First-principles data

[r2SCAN+D3(BJ)] ordered In0.25Ga0.75Te [P63mc], Ga-site Sn (SnGa) (site 1 of 3), 1 out of 18: substitution energy = 1.2 eV
[r2SCAN+D3(BJ)] Hf3Zr2SSe9 [Cm], 2D sheet, 2 monolayers: cleavage energy = 0.4 J/m2
[r2SCAN+D3(BJ)] C54 TiSi2 [Fddd], (110) surface, 6.2 Å film: work function = 4.9 eV; vs experiment: TiSi2 (Fddd): work function 3.95 eV
[r²SCAN] TiFeO4 [I-4m2], Co substituting for Fe, 1 in 5: lattice constant a = 3.762 Å, lattice constant c = 9.210 Å, mean distance from the doped site to its 6 nearest neighbours = 1.883 Å, change in volume per atom = -1.276 %
[GGA-PBEsol] TiZnBi, (001) film, about 14 Å thick ({001} on the underlying tetragonal axes), with As for the outermost Bi: density of states within about 0.2 eV of the Fermi level = 0.577 states/eV per atom
[vdW-DF2] VCr2Pt8 [Immm] (remark: doubtful: it includes the strain energy of another functional's geometry): energy of formation = -0.1 eV/atom
[HSE] delafossite CuAlO2 [R-3m], Ga substituting for Al, 1 in 7 (remark: doubtful: it includes the strain energy of another functional's geometry): substitution energy = 3.2 eV
[r²SCAN] Sc8As3PSb4 [I4/mmm]: density of states within about 0.4 eV of the Fermi level = 0.136 states/eV per atom, energy of mixing from Sc2AsSb and Sc2PSb in the P4/mmm structure = -0.390 meV/atom